Calculated properties

Crystal & Space group & Case & Functional & Remark & Defect formation energy [eV] \\
\hline
GaBS2 & P-6m2 & neutral Ga-on-B antisite, 32-atom cell, from the pure elements & MACE-MPA-0 (machine-learned potential) & doubtful: it includes the strain energy of another functional's geometry & 0.1 \\